DFT results

crystal, symmetry, functional, result
intermetallic NiRhAl3, "Cmcm, #63", r²SCAN, ρ_calc 6.120 g/cm^3; ⟨d_NN⟩ 2.517 Å; a 4.341 Å; cell parameter along the b axis 13.97 Å; lattice constant c 4.342 Å; average distance between Ni and its 8 nearest neighbours 2.557 Å
Cd3HgS2Se2, "R3m, #160", r²SCAN, ρ_calc 7.226 g/cm^3; ⟨d_NN⟩ 2.775 Å; a 3.948 Å; lattice constant c 38.80 Å; mean distance d_avg of the 6 nearest atoms from the Hg site 2.822 Å